DFT results

According to GFN1-xTB (tight binding), monoclinic ordered Sn0.125Si0.875C [Pm] (+3% [010]/[100] shear strain) has a calculated smallest direct gap of 2.289 eV.
At the HSE06@PBE level, HfZr3O8 [Amm2] (+3% biaxial strain in the (001) plane) shows a calculated smallest direct gap of 5.635 eV.